When MgPb₂SnTe₃S in No. 6 is calculated with PET-OMat-S (machine-learned potential) (remark: doubtful: the cell and its end members may not have kept one structure), the enthalpy of mixing ΔH_mix from the P2/m end members MgPb₂SnTe₄ and MgPb₂SnS₄ is 6.965 meV/atom.